Crystal & System & Theory & Remark & Result \\
\hline
atomic Ni adsorbed on Ni/Si-terminated NiSi(010) (axes b < a < c) & - & RPBE//rev-vdW-DF2 & the same calculation in rev-vdW-DF2 missed its lab check & formation energy relative to Ni(s) -0.47 eV \\
atomic N adsorbed on Ru(0001) precovered with 1.9 (MeCp) per nm² & 1.59 nm² cell & RPBE//rev-vdW-DF2 & the same calculation in rev-vdW-DF2 missed its lab check on clean surfaces & ΔE$_{form}$ (ref. NH$_{3}$(g) and H$_{2}$(g)) 0.05 eV \\
Hf(N(CH3)2)3(NH2)Cp adsorbed on Hf/N-terminated HfN(100) & - & r²SCAN+rVV10//rev-vdW-DF2 & the same calculation in rev-vdW-DF2 missed its lab check & E$_{f}$ (vs. Hf(s), CH$_{4}$(g), NH$_{3}$(g), H$_{2}$(g)) 5.34 eV \\
ring fragment cyclo[C(CH$_{3}$)CH$_{2}$CH$_{2}$CHCH] on Si-terminated ZrSi$_{2}$(021), axes c < a < b & - & optB88-vdW//rev-vdW-DF2 & the same calculation in rev-vdW-DF2 missed its lab check & ΔE$_{form}$ (ref. CH$_{4}$(g) and H$_{2}$(g)) 4.50 eV \\
interstitial O atom in the vicinity of the a-HfO$_{2}$/a-Al$_{2}$O$_{3}$ interface & 3.2 Å into the amorphous HfO2 from interface 2, bonded to 1 Al + 1 Hf + 1 O at charge +2, bonded to 1 Al + 2 Hf at charge -2, Fermi level at the VBM of amorphous HfO2, against O2 molecules & hybrid DFT (HSE06) & one site in one model; its depth differs with its charge; not checked against measurements & defect formation energy in charge state -2 4.49 eV \\
interstitial O atom in the vicinity of the a-Al$_{2}$O$_{3}$/a-In$_{3}$GaZn$_{2}$O$_{8}$ interface & 7.3 Å into the amorphous In3GaZn2O8 from interface 2, bonded to 1 In + 1 O + 1 Zn at charge +2, bonded to 2 In + 2 Zn at charge -2, Fermi level at the VBM of amorphous In3GaZn2O8, against O2 molecules & hybrid DFT (HSE06) & one site in one model; not converged with the cell's size; not checked against measurements & defect formation energy in charge state +2 -1.54 eV \\
interstitial O atom in the vicinity of the a-Al$_{2}$O$_{3}$/a-InGaZn$_{4}$O$_{7}$ interface & 0.7 Å into the amorphous Al2O3 from interface 1, bonded to 1 Al + 3 Zn at charge +1, bonded to 1 Al + 1 Ga + 1 Zn at charge -2, Fermi level at the VBM of amorphous InGaZn4O7, against O2 molecules & HISS & one site in one model; not checked against measurements & defect formation energy in charge state -1 3.25 eV \\
interstitial O$_{2}$ molecule in a-GaZnO with Ga:Zn = 5:1 & at a site beside a void where it rests at charge 0 as a triplet O2 molecule, with O bonded to no metal, and O bonded to no metal, Fermi level at the conduction band minimum, against O2 gas & HISS & a learned potential made the glass; not checked against measurements, and a related check on crystals missed; without dispersion; one site in one model & formation energy in charge state 0 1.14 eV; formation energy in charge state -1 -0.54 eV; formation energy in charge state -2 -1.83 eV \\
an O vacancy in amorphous In-W oxide (In:W = 14:1) & mean over sites, Fermi level at the conduction band minimum, against ½O2 & HISS & a learned potential made the glass; not checked against measurements; single trapped electrons weren't searched, and may be lower in hybrids; some of its traps are shallow in r2SCAN, and may ionise in a larger cell; at some sites another trap is over 1 eV lower & formation energy in charge state 0 3.84 eV \\
cyclo-CCHCHCHCHCH adsorbed on Rh(100) & - & optB88-vdW//rev-vdW-DF2 & the same calculation in rev-vdW-DF2 missed its lab check & ΔE$_{form}$ (ref. CH$_{4}$(g) and H$_{2}$(g)) 4.97 eV \\
interstitial O near the interface of SiO2 on 4H-SiC(11-20) & 3.5 Å into the amorphous SiO2 from interface 1, bonded to 1 O + 1 Si at charge +1, bonded to 2 Si at charge -2, Fermi level at the VBM of 4H-SiC, against O2 molecules & hybrid DFT (HSE06) & one site in one model; not converged with the cell's size; its depth differs with its charge; not checked against measurements & defect formation energy in charge state -2 3.71 eV \\
Si monovacancy near the interface between Al$_{2}$O$_{3}$ and Si(001) & 8.6 Å into the Si from interface 1, the upper (001) face of Si against Al2O3, at a site bonded to 4 Si, Fermi level at the VBM of Si, against Si & DFT (r2SCAN) & one site in one model; a nearby site is lower; a lower state of another sort isn't counted; not checked against measurements & defect formation energy in charge state +2 4.26 eV; defect formation energy in charge state +1 3.83 eV; defect formation energy in charge state 0 3.90 eV \\
Ir(cyclo-CCHCHCHCH)(C$_{2}$H$_{4}$)$_{2}$ adsorbed on the Ir(100) surface & - & optB88-vdW//rev-vdW-DF2 & the same calculation in rev-vdW-DF2 missed its lab check; an adsorbate's ring lies on the surface, and has nearly left its metal & ΔE$_{f}$ (vs. Ir(s), CH$_{4}$(g), H$_{2}$(g)) 6.49 eV \\
oxygen vacancy in amorphous indium–tin–zinc oxide (In:Sn:Zn atomic ratio 4:1:1) & mean over 4 sites with 4 In around the O site, Fermi level at the conduction band minimum, against ½O2 & hybrid DFT (HSE06) & a learned potential made the glass; not checked against measurements & formation energy in charge state +2 2.33 eV \\
amorphous tin zinc oxide (Sn:Zn = 1:1 in atomic ratio) with interstitial hydrogen & mean over sites, Fermi level at the conduction band minimum, against ½H2 & HSE06 (relaxed in HSE06) & a learned potential made the glass; not checked against measurements; some of its traps are shallow in r2SCAN, and may ionise in a larger cell & formation energy in charge state -1 0.34 eV \\
interstitial O near the HfO$_{2}$/Si(001) interface & 0.9 Å into the amorphous HfO2 from interface 2, the lower (001) face of Si against HfO2, bonded to 1 Hf + 1 Si at charge 0, bonded to 1 Hf + 1 Si at charge -2, Fermi level at the VBM of Si, against O2 molecules & hybrid DFT (HSE06) & one site in one model; not checked against measurements & defect formation energy in charge state -2 -0.21 eV \\
Si monovacancy near the interface between SiO$_{2}$ and Si(111) & 1.9 Å into the Si from interface 1, at a site bonded to 4 Si, Fermi level at the VBM of Si, against Si & DFT (r2SCAN) & one site in one model; a lower electronic state wasn't relaxed; not checked against measurements & defect formation energy in charge state +2 3.39 eV \\
H interstitial near the Al$_{2}$O$_{3}$/4H-SiC(0001) interface & 0.4 Å into the amorphous Al2O3 from interface 2, the C face, (000-1), of 4H-SiC against Al2O3, bonded to 1 C at charge +1, bonded to 1 C at charge -1, Fermi level at the VBM of 4H-SiC, against H2 molecules & HISS & one site in one model; the H stays a proton, with its electrons on the stack's own atoms; not checked against measurements & defect formation energy in charge state 0 1.03 eV \\
Zn_Al defect near the interface between amorphous Al$_{2}$O$_{3}$ and the amorphous InGaZnO$_{4}$ beneath it & 5.0 Å into the amorphous Al2O3 from interface 1, at a site bonded to 5 O, Fermi level at the VBM of amorphous InGaZnO4, against hcp Zn and fcc Al & DFT (r2SCAN) & one site in one model; not checked against measurements & defect formation energy in charge state +1 6.11 eV; defect formation energy in charge state 0 6.00 eV \\
CF$_{3}$C(O)CC(CF)O adsorbed on θ-CuAl$_{2}$(101) (Al/Cu-terminated) & - & rev-vdW-DF2 & this method missed its lab check & E$_{f}$ (vs. H$_{2}$O(g), CH$_{4}$(g), HF(g), H$_{2}$(g)) 8.52 eV \\
Zn_Hf defect near the interface between amorphous HfO$_{2}$ and the amorphous InGaZn$_{4}$O$_{7}$ beneath it & 1.9 Å into the amorphous HfO2 from interface 2, at a site bonded to 8 O, Fermi level at the VBM of amorphous InGaZn4O7, against hcp Zn and hcp Hf & HISS & one site in one model; not converged with the cell's size; a hybrid's energy for a metal is a doubtful reference; not checked against measurements & defect formation energy in charge state 0 9.01 eV \\
Al vacancy near the interface of pseudomorphic Al$_{0.25}$Ga$_{0.75}$N on GaN(0001) & 6.1 Å into the Al0.25Ga0.75N from interface 2, the N face, (000-1), of GaN against Al0.25Ga0.75N, at a site bonded to 4 N, Fermi level at the VBM of GaN, against fcc Al & hybrid DFT (HSE06) & one site in one model; not converged with the cell's size; a hybrid's energy for a metal is a doubtful reference; not checked against measurements & defect formation energy in charge state -3 14.87 eV \\
In_Al defect near the interface between amorphous Al$_{2}$O$_{3}$ and the amorphous InGa$_{3}$Zn$_{2}$O$_{8}$ beneath it & 0.1 Å into the amorphous InGa3Zn2O8 from interface 1, at a site bonded to 5 O, Fermi level at the VBM of amorphous InGa3Zn2O8, against tetragonal In and fcc Al & DFT (r2SCAN) & one site in one model; not checked against measurements & defect formation energy in charge state 0 4.69 eV \\
Zr(CH3C(CH2)CH3)Br3 adsorbed on Al-terminated D023-ZrAl3(110) & - & rev-vdW-DF2 & this method missed its lab check & E$_{f}$ (vs. Zr(s), HBr(g), CH$_{4}$(g), H$_{2}$(g)) -3.80 eV \\